compound	case	theory	remark	mean length of the stretching bonds [Å]	Cartesian force constant between the bond's two atoms (along the bond) [eV/Å²]	share of the named motion in the band [%]
α-cristobalite SiO2(101) with a single-silanol density of 4.9 nm⁻²	band of the Mo-N stretch of N bonded to C and Mo (mixed with the C-N stretch of N bonded to C and Mo; rock of CH3 bonded to C; one mode per cell) at the reacting site after the step O-H* + Mo(NtBu)2(NMe2)2 → O-Mo(NtBu)2(NMe2)* + HNMe2, slab model with a cell area of 1.6 nm²	r2SCAN+rVV10	the product may have lower forms	1.776	33.7	47